Relaxed structures from a DFT study of Al in place of Zr at the 180° domain wall on (100) in polar orthorhombic (Pca21) ZrO2

They can include metastable forms and reference structures, such as a clean host or a free molecule. Learned potentials proposed many of the starting structures, and made any amorphous part.

The defect with the wall at one place (AlO128Zr63, charge -1), relaxed in r2SCAN+rVV10:
192
Lattice="5.0826 5.0604 0 -5.0826 5.0604 0 0.0006 -0.3005 42.2086" pbc="T T T"
O -1.298 3.897 0.131
O 3.785 3.897 0.131
O -3.876 6.147 0.487
O 1.207 6.147 0.487
Zr -0.206 2.438 1.153
Zr -0.206 7.499 1.153
Zr -2.707 4.797 1.457
Zr 2.375 4.797 1.457
O -1.054 5.9 2.124
O 4.029 5.9 2.124
O 1.101 3.429 2.49
O 1.102 8.49 2.49
O -1.449 3.457 2.76
O -1.449 8.517 2.76
O -3.524 5.834 3.203
O 1.559 5.834 3.203
Zr -0.191 4.803 3.795
Zr -0.191 9.864 3.795
Zr 2.364 2.413 4.101
Zr 2.364 7.474 4.101
O -0.932 1.404 4.701
O -0.933 6.465 4.701
O 1.102 3.78 5.145
O 1.102 8.841 5.144
O -1.438 3.784 5.39
O 3.644 3.784 5.39
O -3.454 6.461 5.866
O 1.628 6.461 5.866
Zr -0.177 2.417 6.438
Zr -0.177 7.477 6.438
Zr -2.713 4.783 6.751
Zr 2.37 4.783 6.751
O -0.899 5.786 7.315
O 4.184 5.786 7.315
O 1.116 3.407 7.795
O 1.116 8.467 7.795
O -1.427 3.408 8.027
O -1.426 8.469 8.027
O -3.439 5.782 8.508
O 1.643 5.782 8.508
Zr -0.162 4.764 9.082
Zr -0.162 9.825 9.082
Zr 2.378 2.403 9.395
Zr 2.378 7.463 9.395
O -0.9 1.381 9.957
O -0.9 6.441 9.957
O 1.12 3.762 10.434
O 1.12 8.822 10.433
O -1.418 3.753 10.679
O 3.665 3.753 10.679
O -3.449 6.433 11.123
O 1.634 6.433 11.123
Zr -0.155 2.378 11.732
Zr -0.155 7.438 11.732
Zr -2.703 4.769 12.039
Zr 2.379 4.769 12.039
O -0.946 5.79 12.623
O 4.137 5.79 12.623
O 1.133 3.4 13.062
O 1.133 8.461 13.06
O -1.402 3.382 13.335
O -1.402 8.442 13.335
O -3.556 5.841 13.7
O 1.525 5.84 13.701
Zr -0.116 4.727 14.381
Zr -0.115 9.787 14.381
Zr 2.392 2.364 14.679
Zr 2.391 7.423 14.678
O -1.287 6.066 15.339
O 3.794 6.064 15.339
O -3.791 3.808 15.69
O 1.292 3.809 15.694
O -1.23 3.59 15.969
O -1.23 8.651 15.97
O 1.347 1.328 16.299
O 1.351 6.388 16.302
Zr -2.328 5.032 17.021
Zr 2.757 5.032 17.023
Zr 0.187 2.668 17.317
Zr 0.186 7.727 17.319
O -1.459 1.56 17.942
O -1.467 6.623 17.943
O -3.616 4.021 18.318
O 1.469 4.02 18.329
O -1.066 3.994 18.602
O 4.016 3.991 18.605
O 1.019 1.606 19.016
O 1.015 6.659 19.015
Zr -2.315 2.632 19.661
Zr 2.769 2.634 19.663
Zr -4.868 5.037 19.971
Zr 0.222 5.018 19.967
O -1.556 6.033 20.532
O 3.501 6.021 20.525
O -3.609 3.645 20.954
O 1.481 3.641 20.988
O -1.055 3.638 21.234
O -1.062 8.711 21.236
O 0.966 0.976 21.69
O 0.972 6.019 21.691
Zr -2.317 4.988 22.304
Zr 2.757 4.985 22.316
Zr 0.23 2.645 22.643
Zr 0.204 7.679 22.594
O -1.569 1.602 23.149
O -1.604 6.681 23.156
O -3.616 3.972 23.56
O 1.489 3.996 23.659
O -1.058 3.998 23.88
O 4.018 3.965 23.885
O 0.943 6.672 24.33
O 0.947 1.608 24.369
Zr -2.323 2.612 24.924
Zr 2.774 2.607 24.974
Zr -4.879 4.961 25.241
Zr 0.201 5.069 25.331
O 3.425 5.919 25.802
O -1.645 5.95 25.781
O -3.511 3.748 26.099
O 1.482 3.643 26.304
O -1.064 3.566 26.52
O -0.966 8.564 26.602
O 0.9 0.94 26.993
O 0.85 6.114 27.044
Zr -2.436 4.886 27.551
Zr 2.741 4.903 27.553
Zr 0.153 2.571 27.874
Al -0.024 7.482 28.016
O -1.611 1.508 28.449
O -1.65 6.591 28.414
O -3.772 3.773 28.766
O 1.387 3.924 28.932
O -1.197 3.909 29.147
O 3.92 3.869 29.136
O 0.9 1.486 29.627
O 0.756 6.603 29.629
Zr -2.49 2.507 30.104
Zr 2.684 2.51 30.156
Zr -4.979 4.872 30.432
Zr 0.111 4.89 30.477
O 3.348 5.875 31.027
O -1.705 5.886 31.073
O -3.711 3.534 31.513
O 1.377 3.507 31.551
O -1.175 3.497 31.763
O -1.159 8.564 31.763
O 0.814 0.81 32.269
O 0.841 5.884 32.269
Zr -2.433 4.871 32.781
Zr 2.663 4.875 32.779
Zr 0.119 2.515 33.096
Zr 0.117 7.572 33.107
O -1.703 1.496 33.688
O -1.696 6.556 33.69
O -3.698 3.86 34.175
O 1.388 3.871 34.183
O -1.16 3.873 34.404
O 3.926 3.873 34.402
O 0.849 1.495 34.9
O 0.843 6.558 34.903
Zr -2.412 2.49 35.428
Zr 2.669 2.493 35.428
Zr -4.945 4.857 35.743
Zr 0.137 4.853 35.743
O -1.675 5.874 36.34
O 3.41 5.873 36.339
O -3.682 3.493 36.812
O 1.4 3.49 36.817
O -1.142 3.489 37.055
O -1.141 8.55 37.055
O 0.886 0.804 37.512
O 0.888 5.864 37.511
Zr -2.402 4.862 38.077
Zr 2.68 4.862 38.078
Zr 0.153 2.475 38.387
Zr 0.153 7.534 38.385
O -1.598 1.439 39.006
O -1.597 6.499 39.007
O -3.67 3.815 39.441
O 1.413 3.816 39.444
O -1.139 3.847 39.71
O 3.944 3.847 39.71
O 1.012 1.378 40.09
O 1.012 6.438 40.09
Zr -2.411 2.475 40.724
Zr 2.672 2.475 40.724
Zr -4.915 4.834 41.027
Zr 0.168 4.834 41.028
O -1.249 1.123 41.725
O -1.249 6.183 41.725
O 1.259 3.377 42.071
O 1.259 8.438 42.07

The defect with the wall at one place (AlO128Zr63, charge -1), relaxed in r2SCAN+rVV10:
192
Lattice="5.0826 5.0604 0 -5.0826 5.0604 0 0.0006 -0.3005 42.2086" pbc="T T T"
O -1.257 3.872 0.142
O 3.826 3.871 0.144
O -3.826 6.143 0.466
O 1.256 6.143 0.467
Zr -0.147 2.439 1.189
Zr -0.147 7.499 1.191
Zr -2.657 4.808 1.482
Zr 2.426 4.809 1.483
O -1.004 5.906 2.118
O 4.081 5.906 2.117
O 1.151 3.45 2.494
O 1.15 8.512 2.494
O -1.397 3.476 2.769
O -1.397 8.54 2.774
O -3.477 5.868 3.189
O 1.607 5.87 3.188
Zr -0.143 4.831 3.827
Zr -0.144 9.896 3.827
Zr 2.412 2.441 4.134
Zr 2.412 7.505 4.134
O -0.881 1.445 4.698
O -0.874 6.508 4.694
O 1.159 3.829 5.146
O 1.155 8.889 5.149
O -1.39 3.831 5.395
O 3.696 3.82 5.404
O -3.403 6.506 5.864
O 1.673 6.506 5.862
Zr -0.123 2.481 6.477
Zr -0.121 7.539 6.466
Zr -2.663 4.841 6.787
Zr 2.433 4.838 6.785
O -0.826 0.783 7.311
O -0.855 5.857 7.311
O 1.177 3.468 7.798
O 1.16 8.534 7.8
O -1.377 3.475 8.025
O -1.371 8.563 8.062
O -3.359 5.848 8.538
O 1.697 5.859 8.492
Zr -0.111 4.859 9.094
Zr -0.105 9.902 9.139
Zr 2.398 7.537 9.415
Zr 2.491 2.472 9.466
O -0.905 1.45 9.948
O -0.762 6.566 9.945
O -3.918 3.836 10.432
O 1.199 3.873 10.421
O -1.386 3.889 10.641
O 3.773 3.737 10.808
O -3.473 6.534 11.122
O 1.645 6.556 11.156
Al 0.021 7.449 11.557
Zr -0.154 2.537 11.698
Zr -2.74 4.869 12.018
Zr 2.437 4.852 12.019
O -0.851 6.077 12.527
O -0.899 0.904 12.577
O 0.967 8.53 12.97
O 1.064 3.534 13.051
O -1.482 3.606 13.264
O 3.512 3.71 13.466
O -3.421 5.883 13.773
O 1.649 5.915 13.794
Zr -0.202 5.033 14.239
Zr 4.878 4.925 14.328
Zr 2.325 2.579 14.647
Zr 2.31 7.635 14.598
O -0.935 1.58 15.195
O -0.933 6.646 15.233
O -4.019 3.933 15.692
O 1.058 3.965 15.695
O -1.49 3.966 15.902
O 3.614 3.942 15.999
O 1.587 1.575 16.434
O 1.619 6.653 16.427
Zr -0.229 2.611 16.922
Zr -0.205 7.646 16.971
Zr -2.752 4.948 17.257
Zr 2.322 4.952 17.269
O -0.937 0.92 17.857
O -0.941 5.963 17.857
O 1.057 3.596 18.348
O 1.064 8.668 18.346
O -1.481 3.593 18.558
O 3.609 3.597 18.591
O -3.462 5.967 19.079
O 1.599 5.977 19.074
Zr -0.22 4.97 19.591
Zr 4.868 4.988 19.587
Zr -2.761 2.611 19.911
Zr 2.322 2.609 19.913
O -0.935 1.611 20.501
O -0.932 6.663 20.501
O -4.019 3.982 20.986
O 1.064 3.985 20.989
O -1.477 3.989 21.205
O 3.607 3.989 21.215
O 1.601 1.617 21.712
O 1.607 6.678 21.71
Zr -0.213 2.626 22.239
Zr -0.212 7.684 22.235
Zr -2.76 4.983 22.552
Zr 2.325 4.983 22.553
O -0.951 6.01 23.149
O -0.95 0.951 23.151
O 1.063 3.631 23.623
O 1.063 8.692 23.622
O -1.473 3.632 23.861
O 3.61 3.632 23.865
O -3.498 6.011 24.322
O 1.583 6.012 24.322
Zr -0.211 5.015 24.886
Zr 4.872 5.014 24.887
Zr -2.762 2.624 25.195
Zr 2.321 2.624 25.196
O -1.003 1.598 25.821
O -1.002 6.658 25.822
O -4.008 3.987 26.247
O 1.074 3.988 26.247
O -1.46 4.011 26.517
O 3.623 4.011 26.519
O 1.473 1.555 26.901
O 1.474 6.616 26.901
Zr -0.178 2.659 27.537
Zr -0.177 7.719 27.537
Zr -2.749 5.023 27.834
Zr 2.333 5.023 27.834
O -1.34 1.318 28.54
O -1.341 6.379 28.54
O 1.235 3.581 28.877
O 1.236 8.642 28.877
O -1.287 3.799 29.153
O 3.796 3.798 29.153
O -3.787 6.056 29.5
O 1.296 6.057 29.5
Zr -2.385 2.355 30.177
Zr -2.385 7.415 30.177
Zr 0.123 4.719 30.473
Zr 0.123 9.78 30.473
O -1.516 5.834 31.142
O 3.566 5.834 31.142
O 1.408 3.372 31.508
O 1.408 8.432 31.508
O -1.127 3.395 31.788
O -1.127 8.456 31.788
O 0.958 0.724 32.212
O 0.958 5.784 32.212
Zr -2.374 4.76 32.818
Zr 2.709 4.76 32.818
Zr 0.161 2.365 33.122
Zr 0.161 7.425 33.122
O -1.619 6.417 33.726
O 3.464 6.417 33.726
O -3.662 3.743 34.16
O 1.421 3.743 34.16
O -1.117 3.746 34.42
O 3.966 3.746 34.42
O 0.92 1.363 34.873
O 0.92 6.424 34.873
Zr -2.374 2.394 35.465
Zr -2.374 7.454 35.465
Zr -4.914 4.756 35.77
Zr 0.169 4.756 35.77
O -1.616 5.789 36.351
O 3.467 5.789 36.351
O -3.651 3.405 36.809
O 1.431 3.405 36.809
O -1.112 3.41 37.07
O -1.112 8.47 37.071
O 0.936 0.736 37.496
O 0.936 5.796 37.496
Zr -2.366 4.79 38.114
Zr 2.716 4.79 38.114
Zr 0.187 2.394 38.416
Zr 0.187 7.455 38.416
O -1.557 1.364 39.015
O -1.557 6.425 39.015
O -3.644 3.755 39.44
O 1.439 3.755 39.44
O -1.107 3.778 39.723
O 3.975 3.778 39.724
O 1.057 1.317 40.077
O 1.057 6.377 40.076
Zr -2.385 2.427 40.763
Zr 2.697 2.426 40.764
Zr -4.89 4.796 41.054
Zr 0.193 4.797 41.054
O -1.201 1.098 41.73
O -1.201 6.159 41.73
O 1.302 3.362 42.072
O 1.302 8.422 42.072

The defect with the wall at one place (AlO128Zr63, charge -1), relaxed in r2SCAN+rVV10:
192
Lattice="5.0826 5.0604 0 -5.0826 5.0604 0 0.0006 -0.3005 42.2086" pbc="T T T"
O -1.281 3.906 0.133
O 3.801 3.906 0.133
O -3.859 6.157 0.484
O 1.224 6.157 0.484
Zr -0.191 2.447 1.164
Zr -0.191 7.508 1.164
Zr -2.694 4.806 1.468
Zr 2.389 4.806 1.468
O -1.039 5.908 2.12
O 4.044 5.908 2.12
O 1.115 3.437 2.492
O 1.115 8.497 2.492
O -1.436 3.467 2.762
O -1.436 8.527 2.762
O -3.511 5.844 3.2
O 1.572 5.843 3.2
Zr -0.177 4.811 3.807
Zr -0.177 9.871 3.807
Zr 2.377 2.421 4.113
Zr 2.377 7.482 4.113
O -0.918 1.414 4.699
O -0.918 6.474 4.699
O 1.116 3.791 5.147
O 1.116 8.851 5.146
O -1.425 3.791 5.393
O 3.657 3.791 5.393
O -3.442 6.468 5.863
O 1.641 6.468 5.863
Zr -0.164 2.426 6.451
Zr -0.164 7.487 6.45
Zr -2.699 4.793 6.763
Zr 2.383 4.792 6.763
O -0.885 5.795 7.314
O 4.197 5.795 7.313
O 1.13 3.414 7.798
O 1.13 8.475 7.795
O -1.413 3.42 8.03
O -1.413 8.48 8.031
O -3.427 5.793 8.507
O 1.655 5.793 8.506
Zr -0.149 4.773 9.095
Zr -0.148 9.834 9.095
Zr 2.392 2.412 9.408
Zr 2.392 7.47 9.408
O -0.885 1.391 9.956
O -0.889 6.449 9.957
O 1.134 3.773 10.438
O 1.135 8.832 10.431
O -1.404 3.76 10.684
O 3.679 3.76 10.685
O -3.439 6.442 11.122
O 1.645 6.438 11.121
Zr -0.141 2.389 11.745
Zr -0.14 7.447 11.746
Zr -2.688 4.782 12.05
Zr 2.393 4.777 12.055
O -0.932 5.8 12.627
O 4.147 5.803 12.622
O 1.15 8.472 13.05
O 1.147 3.408 13.07
O -1.387 3.396 13.341
O -1.389 8.452 13.344
O -3.54 5.853 13.704
O 1.534 5.851 13.7
Zr -0.102 4.734 14.399
Zr -0.1 9.796 14.393
Zr 2.402 2.371 14.701
Zr 2.413 7.426 14.685
O 3.81 6.069 15.341
O -1.257 6.088 15.355
O -3.783 3.806 15.663
O 1.303 3.822 15.705
O -1.215 3.596 15.983
O -1.226 8.665 15.985
O 1.368 1.343 16.312
O 1.377 6.394 16.306
Zr -2.313 5.035 17.041
Zr 2.763 5.036 17.051
Zr 0.183 7.715 17.301
Zr 0.213 2.691 17.357
O -1.418 1.543 17.965
O -1.456 6.622 17.972
O -3.627 4.012 18.249
O 1.489 4.029 18.351
O -1.054 4.005 18.627
O 4.022 3.97 18.632
O 1.036 1.611 19.045
O 1.031 6.667 19.005
Zr -2.312 2.634 19.657
Zr -2.293 7.69 19.709
Zr -4.877 5.018 19.947
Zr 0.205 5.12 20.045
O -1.614 5.993 20.542
O 3.462 5.969 20.561
O -3.503 3.805 20.796
O 1.488 3.695 21.007
O -1.061 3.605 21.258
O -0.958 8.6 21.341
O 0.926 0.997 21.697
O 0.876 6.17 21.749
Zr -2.433 4.922 22.278
Zr 2.748 4.931 22.281
Zr 0.15 2.602 22.598
Al -0.013 7.515 22.738
O -1.597 1.532 23.188
O -1.631 6.619 23.15
O -3.776 3.797 23.478
O 1.383 3.951 23.65
O -1.202 3.94 23.878
O 3.915 3.905 23.871
O 0.912 1.508 24.346
O 0.769 6.625 24.351
Zr -2.489 2.537 24.831
Zr 2.688 2.54 24.882
Zr -4.982 4.907 25.159
Zr 0.11 4.921 25.203
O -1.702 5.918 25.802
O 3.351 5.909 25.759
O -3.713 3.567 26.238
O 1.377 3.539 26.276
O -1.176 3.527 26.488
O -1.16 8.594 26.49
O 0.812 0.842 26.998
O 0.838 5.915 26.999
Zr -2.432 4.902 27.506
Zr 2.663 4.905 27.506
Zr 0.116 2.548 27.822
Zr 0.115 7.606 27.834
O -1.712 1.534 28.41
O -1.706 6.594 28.412
O -3.698 3.894 28.907
O 1.388 3.904 28.915
O -1.159 3.91 29.121
O 3.927 3.909 29.121
O 0.833 1.533 29.638
O 0.828 6.595 29.641
Zr -2.413 2.523 30.149
Zr 2.668 2.525 30.149
Zr -4.951 4.888 30.473
Zr 0.131 4.884 30.473
O -1.704 5.886 31.046
O 3.381 5.886 31.045
O -3.686 3.517 31.549
O 1.396 3.514 31.553
O -1.144 3.508 31.757
O -1.144 8.569 31.757
O 0.844 0.816 32.274
O 0.846 5.877 32.273
Zr -2.405 4.879 32.791
Zr 2.678 4.878 32.793
Zr 0.142 2.519 33.116
Zr 0.142 7.58 33.114
O -1.684 1.507 33.684
O -1.684 6.568 33.685
O -3.674 3.877 34.187
O 1.409 3.878 34.188
O -1.135 3.88 34.401
O 3.947 3.88 34.401
O 0.864 1.506 34.901
O 0.864 6.567 34.901
Zr -2.392 2.501 35.439
Zr 2.691 2.501 35.439
Zr -4.925 4.863 35.755
Zr 0.158 4.863 35.755
O -1.657 5.879 36.335
O 3.426 5.879 36.335
O -3.663 3.497 36.818
O 1.42 3.497 36.818
O -1.122 3.499 37.054
O -1.122 8.559 37.054
O 0.905 0.812 37.51
O 0.905 5.873 37.51
Zr -2.384 4.869 38.088
Zr 2.699 4.869 38.088
Zr 0.171 2.481 38.397
Zr 0.171 7.542 38.397
O -1.582 1.45 39.002
O -1.582 6.51 39.002
O -3.653 3.826 39.444
O 1.43 3.826 39.445
O -1.121 3.855 39.711
O 3.962 3.855 39.71
O 1.03 1.386 40.086
O 1.03 6.447 40.086
Zr -2.395 2.486 40.734
Zr 2.688 2.486 40.734
Zr -4.898 4.844 41.039
Zr 0.185 4.844 41.039
O -1.231 1.134 41.72
O -1.231 6.194 41.72
O 1.276 3.386 42.072
O 1.276 8.446 42.071

The defect with the wall at one place (AlO128Zr63, charge -1), relaxed in r2SCAN+rVV10:
192
Lattice="5.0826 5.0604 0 -5.0826 5.0604 0 0.0006 -0.3005 42.2086" pbc="T T T"
O -1.282 3.897 0.136
O 3.8 3.897 0.136
O -3.858 6.162 0.474
O 1.224 6.162 0.474
Zr -0.173 2.464 1.169
Zr -0.173 7.525 1.169
Zr -2.681 4.833 1.463
Zr 2.402 4.833 1.463
O -1.033 5.937 2.122
O 4.05 5.937 2.122
O 1.122 3.482 2.492
O 1.122 8.542 2.492
O -1.424 3.504 2.767
O -1.424 8.565 2.767
O -3.502 5.896 3.195
O 1.581 5.896 3.195
Zr -0.173 4.867 3.807
Zr 4.91 4.867 3.807
Zr 2.381 2.477 4.115
Zr 2.382 7.537 4.115
O -0.906 1.48 4.699
O -0.907 6.541 4.699
O 1.125 3.861 5.148
O 1.125 8.922 5.148
O -1.421 3.864 5.392
O 3.662 3.864 5.392
O -3.435 6.546 5.869
O 1.648 6.545 5.869
Zr -0.155 2.515 6.451
Zr -0.155 7.575 6.451
Zr -2.689 4.874 6.766
Zr 2.393 4.873 6.766
O -0.875 0.824 7.311
O -0.874 5.884 7.311
O 1.133 3.512 7.804
O 1.133 8.573 7.803
O -1.407 3.517 8.028
O -1.407 8.577 8.028
O -3.406 5.894 8.517
O 1.676 5.894 8.517
Zr -0.146 4.892 9.094
Zr 4.937 4.891 9.094
Zr 2.398 2.523 9.414
Zr 2.398 7.583 9.414
O -0.859 1.527 9.946
O -0.861 6.587 9.947
O -3.939 3.908 10.442
O 1.143 3.908 10.445
O -1.4 3.899 10.671
O 3.683 3.899 10.671
O -3.408 6.592 11.152
O 1.675 6.59 11.151
Zr -0.132 2.551 11.742
Zr -0.131 7.612 11.743
Zr -2.675 4.911 12.056
Zr 2.407 4.91 12.057
O -0.873 0.873 12.596
O -0.87 5.933 12.598
O 1.148 3.549 13.083
O 1.151 8.61 13.074
O -1.387 3.565 13.328
O -1.388 8.624 13.33
O -3.425 5.947 13.762
O 1.659 5.943 13.763
Zr -0.126 4.936 14.397
Zr 4.957 4.941 14.395
Zr 2.402 2.547 14.701
Zr 2.411 7.604 14.701
O -0.919 1.522 15.277
O -0.932 6.576 15.276
O -3.921 3.917 15.689
O 1.159 3.918 15.713
O -1.374 3.928 15.993
O 3.706 3.93 15.995
O 1.554 1.484 16.343
O 1.542 6.531 16.333
Zr -0.089 7.647 17.042
Zr -0.08 2.597 17.073
Zr -2.657 4.971 17.334
Zr 2.412 4.96 17.339
O -1.268 1.254 18.002
O -1.264 6.326 18.022
O 1.293 8.604 18.284
O 1.303 3.551 18.354
O -1.213 3.747 18.629
O 3.852 3.728 18.645
O -3.743 6.04 18.925
O 1.347 6.045 18.919
Zr -2.337 2.325 19.675
Zr -2.338 7.37 19.709
Zr 0.173 9.738 19.947
Zr 0.168 4.786 20.008
O -1.541 5.746 20.588
O 3.573 5.745 20.622
O -3.487 3.526 20.807
O 1.504 3.436 20.98
O -1.047 3.351 21.262
O -0.938 8.336 21.35
O -4.086 5.842 21.624
O 0.938 5.93 21.683
Zr -2.418 4.687 22.278
Zr 2.743 4.694 22.274
Zr 0.149 2.323 22.583
Al 0.031 7.245 22.691
O 3.504 6.346 23.205
O -1.583 6.379 23.162
O 1.29 8.618 23.455
O 1.36 3.699 23.617
O -1.213 3.708 23.879
O 3.879 3.715 23.885
O 0.952 1.25 24.309
O 0.814 6.373 24.309
Zr -2.494 2.322 24.83
Zr -2.395 7.39 24.869
Zr 0.103 4.704 25.187
Zr 0.09 9.751 25.152
O -1.678 5.728 25.805
O 3.378 5.728 25.776
O 1.368 8.432 26.224
O 1.376 3.346 26.256
O -1.178 3.34 26.493
O -1.164 8.401 26.491
O 0.823 0.662 26.983
O 0.848 5.734 26.979
Zr -2.431 4.726 27.502
Zr 2.664 4.728 27.501
Zr 0.115 2.361 27.816
Zr 0.115 7.418 27.828
O -1.704 6.417 28.414
O 3.373 6.416 28.415
O -3.704 3.724 28.896
O 1.38 3.734 28.903
O -1.162 3.742 29.121
O 3.925 3.741 29.118
O 0.838 1.368 29.631
O 0.833 6.429 29.633
Zr -2.419 2.372 30.146
Zr -2.42 7.434 30.146
Zr -4.958 4.733 30.468
Zr 0.124 4.728 30.468
O -1.7 5.745 31.045
O 3.384 5.744 31.045
O 1.394 3.378 31.548
O 1.394 8.441 31.544
O -1.15 3.372 31.758
O -1.15 8.433 31.758
O 0.84 0.687 32.269
O 0.842 5.748 32.269
Zr -2.407 4.758 32.79
Zr 2.676 4.757 32.791
Zr 0.139 2.392 33.113
Zr 0.139 7.452 33.112
O -1.69 6.452 33.686
O 3.392 6.451 33.686
O -3.682 3.767 34.182
O 1.401 3.767 34.184
O -1.14 3.771 34.401
O 3.943 3.771 34.401
O 0.863 1.401 34.9
O 0.863 6.462 34.899
Zr -2.401 2.408 35.437
Zr -2.4 7.469 35.438
Zr -4.934 4.766 35.754
Zr 0.149 4.767 35.754
O -1.657 5.795 36.337
O 3.425 5.795 36.336
O -3.668 3.417 36.816
O 1.415 3.417 36.817
O -1.131 3.42 37.057
O -1.131 8.48 37.057
O 0.898 0.739 37.51
O 0.898 5.8 37.51
Zr -2.388 4.805 38.089
Zr 2.695 4.805 38.089
Zr 0.167 2.415 38.398
Zr 0.167 7.475 38.398
O -1.588 1.386 39.012
O -1.588 6.446 39.012
O -3.664 3.778 39.441
O 1.419 3.778 39.441
O -1.127 3.801 39.714
O 3.955 3.8 39.714
O 1.026 1.346 40.086
O 1.026 6.407 40.086
Zr -2.407 2.448 40.741
Zr 2.675 2.448 40.741
Zr -4.915 4.817 41.035
Zr 0.168 4.817 41.035
O -1.231 1.119 41.734
O -1.231 6.179 41.734
O 1.277 3.385 42.07
O 1.277 8.445 42.07

The defect with the wall at one place (AlO128Zr63, charge -1), relaxed in r2SCAN+rVV10:
192
Lattice="5.0826 5.0604 0 -5.0826 5.0604 0 0.0006 -0.3005 42.2086" pbc="T T T"
O -1.284 3.905 0.133
O 3.799 3.905 0.133
O -3.863 6.154 0.488
O 1.22 6.154 0.488
Zr -0.197 2.443 1.165
Zr -0.197 7.504 1.165
Zr -2.701 4.8 1.471
Zr 2.382 4.8 1.471
O -1.044 5.902 2.118
O 4.038 5.902 2.118
O 1.105 3.432 2.496
O 1.105 8.493 2.496
O -1.446 3.461 2.762
O -1.446 8.521 2.762
O -3.517 5.837 3.205
O 1.566 5.837 3.206
Zr -0.189 4.808 3.808
Zr -0.189 9.868 3.808
Zr 2.364 2.419 4.117
Zr 2.364 7.48 4.117
O -0.927 1.415 4.697
O -0.927 6.475 4.697
O 1.099 3.788 5.153
O 1.099 8.848 5.153
O -1.443 3.791 5.391
O 3.64 3.791 5.391
O -3.451 6.469 5.871
O 1.632 6.469 5.871
Zr -0.182 2.424 6.452
Zr -0.182 7.484 6.452
Zr -2.717 4.786 6.767
Zr 2.365 4.786 6.767
O -0.893 5.783 7.308
O 4.19 5.783 7.308
O 1.107 3.409 7.807
O 1.107 8.469 7.807
O -1.437 3.411 8.024
O -1.437 8.471 8.024
O -3.432 5.781 8.521
O 1.651 5.781 8.522
Zr -0.172 4.769 9.093
Zr -0.172 9.83 9.093
Zr 2.371 2.41 9.415
Zr 2.371 7.47 9.415
O -0.884 1.406 9.938
O -0.884 6.467 9.938
O 1.109 3.778 10.45
O 1.109 8.838 10.45
O -1.43 3.769 10.663
O 3.652 3.77 10.664
O -3.424 6.458 11.157
O 1.659 6.459 11.159
Zr -0.169 2.399 11.737
Zr -0.169 7.459 11.739
Zr -2.709 4.764 12.058
Zr 2.373 4.765 12.06
O -0.882 5.761 12.58
O 4.198 5.764 12.581
O 1.116 3.381 13.086
O 1.118 8.44 13.085
O -1.426 3.391 13.31
O -1.425 8.454 13.31
O -3.438 5.761 13.781
O 1.65 5.758 13.791
Zr -0.16 4.739 14.392
Zr -0.16 9.805 14.386
Zr 2.373 2.384 14.699
Zr 2.379 7.443 14.701
O -0.907 1.355 15.242
O -0.903 6.42 15.231
O 1.117 3.743 15.719
O 1.116 8.803 15.714
O -1.42 3.724 15.975
O 3.658 3.726 15.976
O -3.461 6.401 16.377
O 1.613 6.41 16.398
Zr -0.163 7.414 17.036
Zr -0.151 2.34 17.058
Zr -2.714 4.746 17.342
Zr 2.372 4.764 17.345
O -0.983 5.781 17.912
O 4.097 5.775 17.919
O 1.123 3.41 18.34
O 1.106 8.459 18.328
O -1.418 3.356 18.632
O -1.411 8.431 18.649
O -3.633 5.913 18.915
O 1.458 5.852 18.976
Zr -0.124 4.69 19.67
Zr -0.09 9.755 19.71
Zr 2.421 2.318 19.959
Zr 2.333 7.396 20.016
O -1.387 5.943 20.591
O 3.695 5.958 20.648
O -3.604 3.973 20.799
O 1.371 3.827 20.971
O -1.179 3.508 21.276
O -1.032 8.549 21.358
O 1.303 1.327 21.562
O 1.262 6.534 21.677
Zr 2.764 4.948 22.272
Zr -2.392 4.954 22.283
Zr 0.158 2.612 22.581
Al 0.09 7.561 22.722
O -1.422 6.551 23.191
O -1.44 1.449 23.264
O -3.75 3.83 23.469
O 1.404 3.946 23.61
O -1.168 3.919 23.886
O 3.941 3.894 23.875
O 1.049 1.455 24.26
O 0.914 6.592 24.319
Zr -2.427 2.532 24.846
Zr -2.34 7.589 24.863
Zr -4.944 4.923 25.134
Zr 0.15 4.941 25.181
O -1.621 5.941 25.819
O 3.438 5.936 25.795
O 1.417 3.549 26.238
O -3.673 3.579 26.215
O -1.134 3.54 26.494
O -1.118 8.602 26.487
O 0.882 0.868 26.96
O 0.9 5.929 26.98
Zr -2.394 4.906 27.502
Zr 2.703 4.903 27.5
Zr 0.152 2.547 27.81
Zr 0.149 7.604 27.822
O -1.66 1.525 28.417
O -1.658 6.589 28.415
O -3.667 3.891 28.89
O 1.418 3.898 28.898
O -1.128 3.908 29.121
O 3.958 3.906 29.119
O 0.876 1.523 29.622
O 0.869 6.588 29.63
Zr -2.381 2.521 30.143
Zr 2.699 2.523 30.145
Zr -4.923 4.889 30.466
Zr 0.159 4.886 30.465
O -1.67 5.889 31.046
O 3.415 5.888 31.046
O -3.661 3.519 31.54
O 1.421 3.516 31.543
O -1.118 3.509 31.755
O -1.118 8.57 31.754
O 0.873 0.82 32.267
O 0.875 5.88 32.268
Zr -2.381 4.878 32.788
Zr 2.702 4.877 32.789
Zr 0.163 2.518 33.111
Zr 0.163 7.578 33.109
O -1.66 1.505 33.684
O -1.66 6.566 33.683
O -3.655 3.876 34.18
O 1.428 3.876 34.182
O -1.116 3.879 34.398
O 3.966 3.879 34.398
O 0.884 1.504 34.898
O 0.883 6.565 34.898
Zr -2.375 2.501 35.436
Zr 2.708 2.501 35.436
Zr -4.909 4.863 35.752
Zr 0.173 4.864 35.752
O -1.641 5.879 36.334
O 3.441 5.879 36.334
O -3.649 3.497 36.814
O 1.433 3.496 36.815
O -1.108 3.499 37.052
O -1.108 8.559 37.052
O 0.917 0.812 37.508
O 0.918 5.873 37.508
Zr -2.373 4.868 38.086
Zr 2.71 4.868 38.086
Zr 0.18 2.48 38.395
Zr 0.18 7.54 38.396
O -1.575 1.45 39
O -1.575 6.511 39
O -3.646 3.826 39.443
O 1.437 3.826 39.443
O -1.114 3.855 39.709
O 3.968 3.855 39.709
O 1.035 1.385 40.087
O 1.035 6.446 40.087
Zr -2.391 2.487 40.732
Zr 2.692 2.487 40.732
Zr -4.895 4.844 41.039
Zr 0.188 4.844 41.039
O -1.23 1.133 41.717
O -1.23 6.193 41.717
O 1.274 3.382 42.072
O 1.274 8.443 42.072
